DFT results

Q: What does MACE-MPA-0 (machine-learned potential) give for Au<sub>2</sub>SnSb<sub>2</sub> [R-3m] (-3% biaxial strain in the (0001) plane)?
A: The strain-induced change in total energy is 4.797 meV/atom and the average in-plane stress (tensile positive) is -0.946 GPa.

Q: What does PET-OMat-S (machine-learned potential) give for Co<sub>3</sub>Pd<sub>5</sub> [P4/mmm] (-1.5% biaxial strain in the (001) plane)?
A: The strain-induced change in total energy is 4.241 meV/atom and the average in-plane stress (tensile positive) is -3.373 GPa.

Task: estimate the MACE-MPA-0 (machine-learned potential) result for Ag<sub>5</sub>SbS<sub>4</sub> [C2/m] (+1% uniaxial strain along [100]).
Answer: strain-induced change in total energy 0.180 meV/atom and uniaxial stress σ (positive in tension) 0.281 GPa

Q: What does GFN1-xTB (tight binding) give for Nb (+1.6% biaxial strain in the (110) plane, other dimensions held)?
A: The strain-induced change in total energy is 7.842 meV/atom and the average in-plane stress (tensile positive) is 3.064 GPa.

Q: What does r2SCAN give for Ag<sub>2</sub>In<sub>2</sub>GaSn<sub>3</sub> [C222] (+1% biaxial strain in the (100) plane) (remark: doubtful: the k-mesh, or the interpolation on it, may be too coarse)?
A: The strain-induced change in total energy is 0.678 meV/atom and the average in-plane stress (tensile positive) is 0.482 GPa.

Q: What does r2SCAN give for Mo3RuIrPt [Amm2] (-1.2% uniaxial strain parallel to [001]) (remark: doubtful)?
A: The strain-induced change in total energy is 2.476 meV/atom.

Task: estimate the PET-OMat-S (machine-learned potential) result for In<sub>5</sub>AlN<sub>4</sub>P<sub>2</sub> [P3m1] (-1% uniaxial strain along [11-20]).
Answer: strain-induced change in total energy 0.502 meV/atom and uniaxial stress σ (positive in tension) -0.847 GPa

Task: estimate the PET-MAD-S 1.6 (machine-learned potential) result for Ta<sub>4</sub>Rh [I4/m] (-3% biaxial strain in the (001) plane).
Answer: strain-induced change in total energy 21.46 meV/atom and average in-plane stress (tensile positive) -7.129 GPa